Relaxed structures from a DFT study of interstitial H near the interface of Si3N4 on the polar faces of Al0.25Ga0.75N

They can include metastable forms and reference structures, such as a clean host or a free molecule. Learned potentials proposed many of the starting structures, and made any amorphous part.

A periodic cell (Al20Ga55H22N146Si50, charge -1), relaxed in r2SCAN:
293
Lattice="11.4786 0 0 -0.4415 11.4701 0 -0.3003 -0.2072 23.7841" pbc="T T T"
N 10.199 1.226 0.416
N 0.053 6.619 0.529
N 7.485 10.311 0.619
N 9.177 4.38 0.693
N 7 1.932 0.798
N 6.105 4.991 0.788
N 2.122 8.877 0.846
N 10.575 9.656 0.777
N 4.26 11.057 0.807
N 1.643 0.405 0.94
N 3.853 2.699 0.861
N 0.813 3.539 0.871
N 5.241 8.011 0.923
N 3.12 5.79 0.976
N 8.329 7.32 1.037
Ga 8.746 2.484 1.239
Al 9.205 10.929 1.172
Ga 6.593 0.159 1.283
Al 0.413 1.674 1.327
Ga 10.105 7.823 1.323
Ga 5.71 3.151 1.41
Ga 10.958 4.859 1.401
Ga 1.795 7.027 1.378
Al 0.838 10.175 1.41
Ga 3.362 0.883 1.462
Ga 2.618 4.085 1.501
Ga 7.854 5.581 1.465
Al 4.788 6.246 1.466
Ga 7.034 8.606 1.474
Ga 3.907 9.293 1.505
N 9.214 10.918 3.138
N 8.798 2.497 3.245
N 6.545 0.162 3.284
N 0.362 1.743 3.254
N 10.97 4.833 3.318
N 10.139 7.838 3.31
N 0.865 10.07 3.32
N 3.494 0.941 3.402
N 5.669 3.292 3.367
N 2.591 4.041 3.44
N 7.826 5.499 3.409
N 4.838 6.305 3.39
N 1.746 7.096 3.38
N 6.941 8.618 3.421
N 3.894 9.298 3.429
Ga 1.685 0.434 3.915
Ga 10.096 1.209 3.899
Ga 7.005 1.967 3.887
Al 3.055 5.82 3.934
Ga 8.335 7.33 3.903
Ga 10.54 9.644 3.898
Ga 7.461 10.412 3.928
Ga 3.915 2.734 4.002
Ga 0.807 3.504 3.963
Ga 9.207 4.264 3.957
Al 6.098 5.027 3.987
Ga -0.025 6.599 3.996
Al 5.23 8.066 4.002
Al 2.136 8.843 3.995
Ga 4.368 11.122 4
N 1.695 0.451 5.893
N 10.1 1.21 5.869
N 6.991 1.934 5.88
N 3.901 2.737 5.945
N 0.777 3.532 5.924
N 9.26 4.282 5.912
N 6.105 5.024 5.875
N 3.001 5.836 5.863
N 8.336 7.351 5.881
N 5.196 8.117 5.89
N 2.163 8.844 5.901
N 10.534 9.651 5.865
N 7.428 10.447 5.898
N -0.026 6.545 5.953
N 4.38 11.118 5.967
Al 6.554 0.198 6.518
Ga 0.382 1.726 6.548
Ga 8.763 2.48 6.496
Ga 5.68 3.239 6.532
Ga 2.573 4.041 6.523
Al 10.986 4.791 6.525
Ga 7.88 5.553 6.48
Ga 4.779 6.31 6.518
Al 1.722 7.087 6.496
Ga 10.106 7.866 6.506
Ga 6.987 8.632 6.481
Al 3.899 9.357 6.511
Ga 0.827 10.136 6.54
Ga 9.21 10.907 6.529
Ga 3.46 0.947 6.555
N 6.538 0.209 8.429
N 8.757 2.494 8.448
N 10.993 4.786 8.425
N 7.828 5.55 8.428
N 1.727 7.093 8.389
N 6.946 8.622 8.438
N 3.922 9.326 8.409
N 3.423 0.993 8.525
N 0.415 1.695 8.527
N 5.635 3.275 8.496
N 2.612 4.001 8.49
N 4.828 6.311 8.483
N 10.104 7.908 8.462
N 0.843 10.186 8.519
N 9.21 10.911 8.489
Ga 9.197 4.306 9.024
Al 6.109 5.028 9.049
Ga -0.042 6.603 9.024
Ga 8.314 7.356 9.007
Al 5.224 8.088 9.025
Ga 10.085 1.231 9.108
Ga 6.983 1.989 9.092
Al 3.9 2.75 9.102
Ga 0.841 3.512 9.133
Ga 3.022 5.811 9.094
Ga 2.154 8.856 9.111
Ga 7.427 10.402 9.079
Ga 4.312 11.129 9.064
Al 1.716 0.448 9.164
Ga 10.556 9.687 9.182
N 6.125 5.003 10.949
N 8.339 7.384 10.921
N 5.208 8.091 10.916
N 3.899 2.765 11.005
N 9.19 4.315 10.954
N 2.962 5.845 11.045
N -0.023 6.648 10.951
N 7.426 10.413 11.047
N 4.263 11.051 11.009
N 1.682 0.454 11.09
N 10.064 1.298 11.058
N 7.038 1.98 11.069
N 0.814 3.497 11.138
N 2.176 8.811 11.084
N 10.553 9.756 11.209
Ga 10.963 4.871 11.528
Ga 6.462 0.168 11.603
Al 8.783 2.582 11.586
Ga 5.666 3.229 11.633
Ga 7.857 5.626 11.587
Ga 4.782 6.278 11.564
Ga 10.09 7.904 11.607
Ga 6.979 8.598 11.566
Al 3.925 9.27 11.609
Ga 3.47 0.967 11.712
Al 0.349 1.707 11.655
Al 1.665 7.076 11.681
Ga 2.601 4.06 11.789
Ga 9.126 11.027 11.758
Ga 0.936 10.121 11.873
H 0.229 1.507 13.233
H 3.692 1.116 13.289
N 6.09 0.019 13.438
N 8.935 2.956 13.395
N 10.786 5.218 13.457
N 8.068 5.788 13.507
N 5.003 6.128 13.465
N 9.979 7.835 13.504
N 6.971 8.301 13.457
N 1.384 7.166 13.552
N 4.046 8.71 13.562
N 5.566 3.149 13.732
N 2.944 4.292 13.665
N 9.012 0.007 13.818
N 1.546 9.844 13.829
H 6.539 3.399 13.947
H -0.024 4.551 13.878
Si 9.141 4.581 13.939
Si 8.383 7.437 14.026
H 4.249 9.645 13.956
Si -0.224 6.861 14.124
Si 5.482 7.64 14.061
Si 4.548 4.67 14.217
H 0.439 2.658 14.307
Si 2.369 8.362 14.325
H 9.312 10.984 14.372
Si 5.601 1.35 14.471
Si 6.949 11.19 14.51
Si 8.831 1.732 14.577
N 0.543 3.405 15.006
Si 2.163 3.915 15.13
Si 0.863 10.612 15.128
N 7.255 1.399 15.163
N 1.501 0.814 15.397
N 9.2 4.341 15.608
N 10.641 10.659 15.566
N 3.355 2.745 15.712
N 8.452 7.886 15.737
N 4.651 0.472 15.789
N 10.085 1.856 15.782
N 5.683 7.686 15.772
N 6.583 10.2 15.826
N 4.699 4.842 15.947
N -0.391 6.826 15.877
Si 10.612 3.476 16.036
N 2.793 8.069 16.012
Si -0.123 0.819 16.169
Si 3.008 1.185 16.153
H 9.055 5.146 16.203
N 1.936 5.27 16.263
Si 7.027 8.617 16.354
Si 4.532 3.349 16.84
Si 9.8 7.621 16.769
Si 4.356 7.947 16.76
N 1.254 10.028 16.762
Si 5.269 10.878 16.827
H 6.424 2.066 16.953
Si 0.481 5.78 17.023
Si 3.436 5.401 17.062
Si -0.39 10.216 17.193
N 4.224 9.591 17.402
N 11.066 4.231 17.475
Si 2.491 9.188 17.462
N 5.679 2.364 17.588
H 6.84 6.007 17.555
N 2.582 1.36 17.8
N 10.263 8.945 17.842
N -0.168 0.333 17.894
N 4.047 6.71 17.949
N 9.407 6.462 17.953
N 6.823 0.112 18.114
N 3.494 4.008 18.059
N 7.056 8.781 18.07
H 2.015 0.632 18.208
H 8.758 2.164 18.474
N 0.571 6.788 18.454
Si 7.913 5.975 18.56
Si 2.688 2.734 18.81
Si 10.055 3.912 18.916
Si 7.299 10.352 18.919
Si 5.864 1.289 19.045
N 9.632 2.23 18.992
N 8.345 4.433 19.158
N 2.066 8.887 19.186
Si 10.34 0.712 19.32
Si 10.541 6.556 19.269
N 8.935 10.716 19.436
Si 10.03 9.329 19.546
Si 6.465 8.106 19.626
Si 4.25 6.284 19.678
N 1.335 3.069 19.842
Si 1.589 7.306 19.786
N 4.977 -0.086 19.875
N 10.934 5.002 19.94
N 3.858 2.266 19.964
N 5.39 4.902 20.019
N 7.439 6.763 20.025
N 2.543 5.89 20.099
N 6.408 2.524 20.212
N 9.782 7.804 20.233
N 4.847 7.886 20.158
Si 7.089 4.125 20.28
N 6.627 9.657 20.341
N 2.11 0.351 20.371
Si 1.664 10.091 20.443
Si 1.148 4.698 20.466
N -0.086 9.922 20.476
Si 4.9 3.366 20.629
Si 3.756 0.713 20.685
Si 4.804 9.702 20.713
Si 1.128 1.648 20.929
N 10.977 1.035 21.017
H -0.437 10.732 21.005
H 7.821 1.751 21.142
Si 8.592 7.157 21.307
H 0.121 8.266 21.343
N 0.664 7.404 21.377
N 3.038 9.877 21.536
N 8.262 1.394 21.98
N 7.374 4.386 22.022
H 8.152 10.655 22.126
N 0.903 4.921 22.185
N 9.588 5.988 22.198
N 4.538 3.619 22.288
N 4.049 0.912 22.363
Si 9.867 1.553 22.392
N 1.714 2.341 22.408
N 10.307 3.225 22.44
H 5.425 6.119 22.419
N 7.775 8.162 22.391
N 5.353 10 22.37
Si -0.136 6.26 22.495
Si 7.073 9.755 22.506
H 7.555 1.325 22.709
Si 8.996 4.419 22.716
Si 5.783 4.748 22.823
Si 3.914 10.768 22.848
Si 3.447 2.4 22.927
Si 0.499 3.464 22.936
H 7.883 7.673 23.326
H 10.335 9.418 23.54
H 1.901 8.652 23.609
H 4.942 7.855 23.686

A periodic cell (Al20Ga55H22N146Si50, charge +1), relaxed in r2SCAN:
293
Lattice="11.4786 0 0 -0.4415 11.4701 0 -0.3003 -0.2072 23.7841" pbc="T T T"
N 10.198 1.206 0.436
N 0.052 6.626 0.539
N 7.507 10.414 0.564
N 6.983 1.988 0.738
N 9.18 4.402 0.689
N 3.827 2.713 0.848
N 0.76 3.527 0.846
N 6.095 5.019 0.769
N 2.124 8.891 0.827
N 10.581 9.67 0.785
N 4.263 11.078 0.798
N 1.639 0.415 0.923
N 3.111 5.804 0.935
N 8.325 7.346 0.923
N 5.243 8.042 0.879
Al 9.225 10.929 1.215
Ga 6.563 0.139 1.294
Ga 8.818 2.526 1.25
Ga 10.151 7.851 1.327
Al 0.423 1.678 1.352
Ga 5.624 3.237 1.433
Ga 10.967 4.886 1.406
Al 4.769 6.28 1.446
Ga 1.798 7.046 1.375
Ga 7.018 8.677 1.405
Al 0.844 10.186 1.402
Ga 3.349 0.895 1.464
Ga 2.578 4.11 1.472
Ga 7.838 5.577 1.454
Ga 3.894 9.308 1.495
N 9.211 10.929 3.144
N 6.55 0.199 3.244
N 8.775 2.506 3.205
N 0.356 1.752 3.258
N 5.674 3.304 3.346
N 10.965 4.842 3.311
N 10.112 7.841 3.28
N 6.952 8.637 3.345
N 0.863 10.078 3.309
N 3.489 0.956 3.392
N 2.581 4.057 3.41
N 7.825 5.543 3.367
N 4.832 6.324 3.362
N 1.74 7.109 3.366
N 3.898 9.316 3.41
Ga 1.682 0.439 3.931
Ga 10.094 1.22 3.909
Ga 6.998 1.985 3.921
Ga 9.202 4.289 3.948
Al 3.047 5.833 3.934
Ga 8.327 7.36 3.939
Ga 10.544 9.65 3.904
Ga 7.46 10.427 3.926
Ga 3.896 2.75 4.003
Ga 0.805 3.515 3.972
Al 6.093 5.057 3.977
Ga -0.029 6.61 3.995
Al 5.234 8.083 3.981
Al 2.137 8.854 3.994
Ga 4.36 11.14 3.997
N 1.695 0.458 5.891
N 10.094 1.223 5.859
N 6.989 1.945 5.874
N 3.9 2.75 5.931
N 0.777 3.542 5.918
N 9.253 4.292 5.888
N 6.107 5.035 5.853
N 3.002 5.845 5.851
N -0.03 6.558 5.939
N 8.331 7.364 5.879
N 5.205 8.129 5.863
N 2.166 8.852 5.891
N 10.533 9.656 5.856
N 7.422 10.456 5.877
N 4.384 11.129 5.949
Al 6.552 0.205 6.526
Ga 8.764 2.492 6.507
Ga 5.674 3.255 6.538
Ga 2.572 4.053 6.533
Al 10.984 4.801 6.524
Ga 7.876 5.561 6.489
Ga 4.78 6.323 6.516
Al 1.723 7.096 6.498
Ga 10.109 7.876 6.52
Ga 6.981 8.645 6.495
Al 3.903 9.364 6.508
Ga 0.83 10.141 6.548
Ga 9.209 10.914 6.53
Ga 3.461 0.957 6.559
Ga 0.382 1.735 6.556
N 6.541 0.213 8.424
N 8.758 2.5 8.444
N 10.992 4.79 8.417
N 7.83 5.555 8.424
N 1.728 7.095 8.384
N 6.949 8.627 8.437
N 3.928 9.33 8.4
N 3.428 0.997 8.519
N 0.416 1.699 8.522
N 5.637 3.281 8.489
N 2.614 4.006 8.488
N 4.832 6.317 8.472
N 10.105 7.911 8.461
N 0.846 10.188 8.517
N 9.211 10.915 8.48
Ga 9.2 4.311 9.032
Ga -0.04 6.605 9.031
Ga 8.317 7.361 9.018
Al 5.226 8.092 9.032
Ga 10.088 1.234 9.112
Ga 6.984 1.993 9.098
Al 3.902 2.754 9.108
Ga 0.842 3.517 9.138
Al 6.111 5.034 9.054
Ga 3.025 5.815 9.099
Ga 2.159 8.857 9.114
Ga 7.43 10.407 9.088
Ga 4.315 11.131 9.07
Al 1.719 0.451 9.167
Ga 10.558 9.691 9.189
N 6.13 5.002 10.949
N 8.343 7.383 10.927
N 5.214 8.089 10.919
N 3.905 2.764 11.006
N 9.193 4.314 10.955
N 2.969 5.843 11.046
N -0.019 6.646 10.954
N 7.432 10.411 11.048
N 4.269 11.049 11.01
N 1.687 0.453 11.09
N 10.069 1.296 11.055
N 7.041 1.978 11.068
N 0.82 3.497 11.137
N 2.183 8.807 11.083
N 10.558 9.754 11.209
Ga 10.967 4.869 11.534
Ga 6.467 0.166 11.607
Al 8.787 2.58 11.588
Ga 5.671 3.228 11.638
Ga 7.861 5.624 11.594
Ga 4.787 6.276 11.572
Ga 10.096 7.902 11.616
Ga 6.985 8.597 11.575
Al 3.932 9.267 11.616
Ga 3.475 0.967 11.717
Al 0.354 1.706 11.658
Al 1.67 7.072 11.685
Ga 2.608 4.058 11.793
Ga 9.131 11.025 11.763
Ga 0.945 10.117 11.869
H 0.23 1.507 13.237
H 3.701 1.113 13.293
N 6.101 0.009 13.443
N 8.941 2.947 13.396
N 10.791 5.207 13.463
N 8.074 5.78 13.512
N 5.014 6.118 13.472
N 9.988 7.827 13.514
N 6.98 8.296 13.467
N 1.392 7.152 13.56
N 4.06 8.696 13.57
N 5.582 3.142 13.739
N 2.959 4.279 13.671
N 9.022 -0.004 13.815
N 1.574 9.831 13.822
H 6.556 3.394 13.948
H -0.015 4.542 13.879
Si 9.145 4.57 13.945
Si 8.39 7.426 14.031
H 4.258 9.634 13.961
Si -0.217 6.849 14.131
Si 5.494 7.629 14.068
Si 4.563 4.66 14.224
H 0.448 2.659 14.303
Si 2.384 8.344 14.327
H 9.325 10.972 14.362
Si 5.622 1.346 14.471
Si 6.962 11.175 14.512
Si 8.841 1.721 14.576
N 0.557 3.393 15.016
Si 2.178 3.904 15.133
Si 0.894 10.601 15.116
N 7.269 1.384 15.172
N 1.53 0.803 15.388
N 10.666 10.65 15.541
N 9.203 4.324 15.614
N 3.375 2.743 15.726
N 8.457 7.867 15.748
N 4.67 0.471 15.795
N 10.098 1.841 15.781
N 5.695 7.668 15.785
N 6.597 10.184 15.833
N -0.388 6.803 15.89
Si 10.62 3.464 16.035
N 4.716 4.838 15.96
N 2.809 8.048 16.021
Si -0.096 0.811 16.134
Si 3.03 1.179 16.151
H 9.041 5.119 16.216
N 1.951 5.256 16.269
Si 7.036 8.599 16.361
Si 9.799 7.591 16.775
Si 4.371 7.934 16.77
N 1.271 10.015 16.758
Si 5.272 10.866 16.812
Si 4.55 3.347 16.854
H 6.439 2.07 16.973
Si 0.497 5.761 17.021
Si 3.449 5.396 17.067
Si -0.376 10.196 17.159
N 4.237 9.581 17.41
N 11.071 4.215 17.482
Si 2.503 9.169 17.459
N 5.705 2.372 17.621
H 6.805 6.04 17.703
N 2.601 1.348 17.802
N 10.271 8.936 17.827
N -0.145 0.316 17.867
N 9.393 6.445 17.976
N 4.057 6.702 17.971
N 6.843 0.106 18.1
N 3.507 4.008 18.075
N 7.071 8.769 18.091
H 2.038 0.615 18.203
H 8.795 2.134 18.436
N 0.593 6.758 18.463
Si 7.916 5.992 18.663
Si 2.688 2.73 18.8
Si 10.061 3.9 18.916
Si 7.315 10.341 18.873
Si 5.897 1.268 19.041
N 9.642 2.212 19
N 8.351 4.423 19.204
N 2.09 8.86 19.195
Si 10.38 0.699 19.262
Si 10.559 6.528 19.258
N 8.958 10.708 19.435
Si 10.082 9.308 19.527
Si 4.273 6.275 19.688
Si 6.504 8.131 19.676
N 1.322 3.04 19.836
Si 1.607 7.279 19.799
N 4.982 -0.084 19.869
N 10.932 4.982 19.95
N 3.838 2.281 19.983
N 5.432 4.878 20.045
N 2.561 5.863 20.135
N 7.483 6.819 20.14
N 9.869 7.787 20.216
N 4.88 7.896 20.18
N 6.426 2.444 20.292
Si 7.114 4.041 20.304
N 6.646 9.727 20.348
N 2.13 0.33 20.368
Si 1.687 10.068 20.434
Si 1.139 4.67 20.465
N -0.054 9.904 20.472
Si 4.907 3.35 20.636
Si 3.764 0.724 20.672
Si 4.802 9.719 20.699
Si 1.14 1.619 20.909
H 8.706 -0.035 20.984
N 10.997 0.972 21.013
H -0.4 10.719 20.99
Si 8.673 7.317 21.353
N 0.699 7.378 21.418
H 0.158 8.242 21.381
N 3.058 9.867 21.544
H 7.607 0.914 21.708
N 8.425 0.324 21.918
N 7.358 4.295 22.061
N 0.811 4.849 22.187
N 9.567 6.004 22.224
N 4.529 3.62 22.297
N 8.12 8.56 22.333
N 4.058 0.929 22.359
Si 9.893 1.345 22.401
N 1.677 2.307 22.407
N 10.144 3.083 22.394
H 5.477 6.146 22.396
N 5.374 10.054 22.36
Si -0.147 6.246 22.502
Si 7.095 9.889 22.458
Si 8.972 4.418 22.7
Si 5.768 4.759 22.796
Si 3.907 10.779 22.835
Si 3.412 2.407 22.912
Si 0.41 3.386 22.909
H 6.579 1.832 23.506
H 10.273 9.407 23.546
H 4.91 7.884 23.641
H 1.896 8.655 23.589
H 8.004 7.321 23.688

A periodic cell (Al20Ga55H22N146Si50, charge -1), relaxed in r2SCAN:
293
Lattice="11.4786 0 0 -0.4415 11.4701 0 -0.3003 -0.2072 23.7841" pbc="T T T"
N 0.021 6.604 0.541
N 9.123 4.414 0.717
N 7.484 10.404 0.656
N 10.022 1.229 0.758
N 6.92 2.001 0.775
N 3.802 2.72 0.829
N 6.05 5.04 0.778
N 2.082 8.889 0.845
N 10.525 9.691 0.845
N 4.25 11.078 0.798
N 0.73 3.502 0.851
N 8.285 7.356 0.94
N 5.207 8.05 0.902
N 1.611 0.404 0.987
N 3.079 5.806 0.961
Ga 6.537 0.156 1.325
Al 0.331 1.659 1.299
Ga 8.755 2.53 1.319
Ga 10.121 7.847 1.317
Al 9.172 10.966 1.343
Ga 3.321 0.906 1.445
Ga 5.576 3.253 1.432
Ga 2.516 4.096 1.428
Ga 10.936 4.849 1.38
Ga 1.754 7.036 1.369
Ga 6.981 8.677 1.439
Al 0.801 10.182 1.428
Ga 7.803 5.584 1.463
Al 4.733 6.286 1.455
Ga 3.854 9.32 1.496
N 6.521 0.204 3.28
N 0.328 1.746 3.276
N 8.714 2.531 3.294
N 10.932 4.833 3.311
N 10.083 7.833 3.291
N 0.829 10.066 3.339
N 9.173 10.903 3.256
N 3.468 0.96 3.393
N 5.636 3.314 3.358
N 2.548 4.054 3.397
N 7.788 5.554 3.388
N 4.8 6.328 3.376
N 1.708 7.108 3.375
N 6.916 8.636 3.38
N 3.866 9.318 3.42
Ga 1.649 0.446 3.904
Ga 10.062 1.234 3.91
Ga 6.956 1.998 3.948
Al 3.013 5.824 3.914
Ga 8.299 7.361 3.945
Ga 10.515 9.634 3.931
Ga 3.859 2.756 3.991
Ga 0.774 3.504 3.953
Ga 9.17 4.301 3.963
Al 6.061 5.061 3.981
Ga -0.061 6.595 3.985
Al 5.199 8.083 3.989
Al 2.107 8.85 3.998
Ga 7.42 10.425 3.964
Ga 4.327 11.145 4
N 2.979 5.841 5.847
N 1.675 0.455 5.891
N 10.07 1.225 5.882
N 6.955 1.946 5.906
N 3.874 2.751 5.933
N 0.755 3.542 5.92
N 9.23 4.302 5.913
N 6.083 5.036 5.863
N -0.051 6.554 5.943
N 8.31 7.367 5.894
N 5.179 8.128 5.876
N 2.147 8.848 5.901
N 10.515 9.648 5.886
N 7.391 10.455 5.915
N 4.358 11.128 5.962
Al 6.523 0.206 6.54
Ga 0.363 1.734 6.545
Ga 8.741 2.496 6.506
Ga 5.644 3.257 6.541
Ga 2.546 4.05 6.522
Al 10.966 4.799 6.523
Ga 7.853 5.564 6.492
Ga 4.753 6.321 6.512
Al 1.702 7.091 6.489
Ga 10.091 7.869 6.526
Ga 6.958 8.642 6.503
Al 3.88 9.364 6.51
Ga 0.812 10.142 6.545
Ga 9.189 10.916 6.532
Ga 3.435 0.958 6.553
N 6.523 0.212 8.439
N 10.982 4.788 8.42
N 7.814 5.556 8.43
N 1.716 7.092 8.38
N 6.935 8.624 8.447
N 3.915 9.329 8.404
N 3.413 0.997 8.521
N 0.405 1.697 8.524
N 8.743 2.5 8.451
N 5.619 3.283 8.496
N 2.601 4.004 8.486
N 4.817 6.316 8.474
N 10.094 7.906 8.471
N 0.836 10.186 8.521
N 9.198 10.912 8.488
Ga 9.188 4.312 9.025
Ga -0.049 6.601 9.028
Ga 8.305 7.358 9.019
Al 5.213 8.09 9.03
Ga 10.076 1.233 9.105
Ga 6.97 1.996 9.094
Al 3.887 2.753 9.105
Ga 0.831 3.513 9.133
Al 6.097 5.034 9.053
Ga 3.012 5.812 9.093
Ga 2.147 8.854 9.109
Ga 7.418 10.406 9.087
Ga 4.298 11.131 9.072
Al 1.706 0.45 9.163
Ga 10.548 9.69 9.187
N 9.191 4.316 10.949
N 6.126 5.001 10.947
N 8.342 7.38 10.926
N 5.212 8.089 10.916
N 10.063 1.295 11.049
N 3.899 2.761 11.004
N 2.966 5.841 11.041
N -0.018 6.642 10.951
N 7.428 10.41 11.047
N 4.262 11.047 11.012
N 1.68 0.449 11.086
N 7.036 1.98 11.062
N 0.818 3.494 11.135
N 2.183 8.801 11.076
N 10.556 9.751 11.208
Ga 10.966 4.866 11.531
Ga 6.463 0.167 11.601
Al 8.783 2.582 11.574
Ga 5.666 3.226 11.634
Ga 7.859 5.621 11.595
Ga 4.785 6.277 11.566
Ga 10.098 7.898 11.611
Ga 6.985 8.595 11.571
Al 3.929 9.265 11.616
Ga 3.465 0.964 11.718
Al 0.348 1.704 11.651
Al 1.67 7.069 11.681
Ga 2.607 4.057 11.792
Ga 9.129 11.024 11.761
Ga 0.947 10.112 11.868
H 0.224 1.51 13.228
H 3.671 1.107 13.286
N 6.114 0.022 13.435
N 8.943 2.951 13.376
N 10.802 5.201 13.459
N 8.085 5.776 13.509
N 5.028 6.123 13.458
N 10.003 7.817 13.503
N 6.997 8.292 13.457
N 1.405 7.145 13.554
N 4.079 8.693 13.56
N 5.598 3.144 13.727
N 2.974 4.289 13.661
N 9.038 -0.009 13.795
N 1.609 9.82 13.799
H 6.574 3.399 13.924
H -0.004 4.536 13.876
Si 9.156 4.566 13.942
Si 8.408 7.424 14.028
H 4.269 9.628 13.958
Si -0.203 6.843 14.132
Si 5.511 7.63 14.063
Si 4.579 4.667 14.214
H 0.48 2.665 14.297
Si 2.405 8.332 14.324
H 9.348 10.97 14.342
Si 5.652 1.354 14.478
Si 6.978 11.177 14.5
Si 8.867 1.722 14.552
N 0.585 3.399 15.008
Si 2.204 3.913 15.134
Si 0.937 10.594 15.094
N 7.3 1.388 15.155
N 1.573 0.799 15.344
N 10.707 10.638 15.481
N 9.217 4.311 15.607
N 10.138 1.84 15.722
N 3.412 2.751 15.704
N 8.48 7.864 15.733
N 4.701 0.481 15.783
N 5.714 7.673 15.772
N 6.615 10.186 15.813
N 4.742 4.854 15.938
N -0.369 6.8 15.881
Si 10.643 3.46 16.031
N 2.833 8.042 16.009
Si -0.063 0.802 16.082
Si 3.06 1.187 16.13
H 9.056 5.104 16.214
N 1.976 5.259 16.267
Si 7.06 8.602 16.347
N 1.298 10.008 16.736
Si 4.593 3.359 16.835
Si 9.822 7.594 16.775
Si 4.394 7.941 16.767
Si 5.302 10.876 16.817
H 6.492 2.084 16.964
Si 0.516 5.758 17.025
Si 3.478 5.405 17.062
Si -0.358 10.2 17.122
N 4.252 9.589 17.39
N 11.087 4.229 17.464
Si 2.519 9.163 17.466
N 5.754 2.395 17.599
H 6.834 6.056 17.702
N -0.125 0.325 17.783
N 2.627 1.362 17.768
N 10.304 8.941 17.804
N 3.556 4.014 18.048
N 9.417 6.452 17.972
N 4.08 6.711 17.965
N 6.861 0.126 18.075
N 7.103 8.774 18.056
H 2.089 0.623 18.194
H 8.757 2.171 18.325
N 0.613 6.759 18.456
Si 7.939 6.015 18.672
N 9.627 2.229 18.847
Si 2.749 2.737 18.778
Si 7.35 10.358 18.85
Si 10.059 3.906 18.902
Si 5.917 1.299 19.051
Si 10.403 0.748 19.184
N 8.366 4.453 19.222
N 2.117 8.84 19.196
Si 10.582 6.528 19.268
N 8.998 10.725 19.374
Si 10.121 9.33 19.519
Si 6.527 8.149 19.65
Si 4.294 6.289 19.698
N 1.403 3.056 19.791
Si 1.623 7.255 19.808
N 5.047 -0.085 19.871
N 3.94 2.254 19.913
N 10.954 4.972 19.931
N 5.438 4.9 20.033
N 2.589 5.859 20.145
N 7.508 6.849 20.133
N 9.889 7.805 20.209
N 4.909 7.908 20.166
N 2.213 0.314 20.32
N 6.469 2.48 20.291
Si 7.125 4.084 20.325
N 6.67 9.734 20.29
Si 1.737 10.063 20.436
Si 1.151 4.628 20.503
N -0.011 9.914 20.471
Si 4.938 3.362 20.63
Si 3.828 0.719 20.668
Si 4.891 9.742 20.707
N 11.066 1.039 20.786
Si 1.198 1.607 20.839
H -0.341 10.798 20.894
H 8.902 -0.184 21.112
N 0.701 7.308 21.421
Si 8.689 7.34 21.367
H 0.155 8.169 21.411
N 3.118 9.864 21.552
H 7.872 0.8 21.848
N 8.61 0.115 22.058
N 7.279 4.398 22.073
N 0.741 4.707 22.201
N 9.544 6.006 22.225
N 1.788 2.301 22.317
N 9.935 3.104 22.34
N 4.525 3.636 22.279
N 4.137 0.939 22.35
H 5.343 6.186 22.426
N 8.131 8.568 22.358
N 5.457 10.085 22.372
Si -0.166 6.146 22.497
Si 10.226 1.365 22.56
Si 7.192 9.952 22.573
Si 8.894 4.421 22.704
Si 5.71 4.807 22.797
Si 3.968 10.787 22.829
Si 3.425 2.406 22.879
Si 0.305 3.131 22.888
H 6.55 1.838 23.54
H 1.852 8.667 23.607
H 10.19 9.468 23.604
H 7.962 7.342 23.702
H 4.893 7.894 23.664
